Simulation summary

We ran PBE on GaAl2As2P in Cm and found that its formation energy is -0.48 eV atom⁻¹.
When K₂TaNbO₆ in Fm3̄m, No. 225 is calculated with MACE-MPA-0 (machine-learned potential), the formation energy is -2.71 eV atom⁻¹.